Calculated properties

Q: What does PBEsol give for tin-site germanium (Ge<sub>Sn</sub>) (3-fold site) in Au<sub>2</sub>MgPbSn<sub>2</sub> (R3m) (Ge doping level: 25%)?
A: The electronic density of states near the Fermi level (within about 0.4 eV) is 0.392 states/eV per atom.

Q: What does r2SCAN+rVV10 give for ordered Sn<sub>0.5</sub>Ge<sub>0.5</sub>C (P2<sub>1</sub>/m)?
A: The electronic density of states near the Fermi level (within about 0.4 eV) is 0.059 states/eV per atom.

Q: What does r2SCAN give for a neutral tantalum vacancy (V<sub>Ta</sub>) in C<sub>3</sub>Ta<sub>2</sub>Zr (P-3m1) (24 atoms/cell)?
A: The electronic density of states near the Fermi level (within about 0.4 eV) is 0.228 states/eV per atom.

Q: What does PBE give for aluminum-site cadmium (Cd<sub>Al</sub>) in D03 AlFe<sub>3</sub> (1/8 substitution)?
A: The electronic density of states near the Fermi level (within about 0.4 eV) is 0.955 states/eV per atom, the degree of spin polarisation around E<sub>F</sub> is -40.36 %, the net spin magnetic moment per cell is 49.11 Bohr magnetons and the largest local spin magnetic moment μ<sub>spin</sub> is 2.409 Bohr magnetons.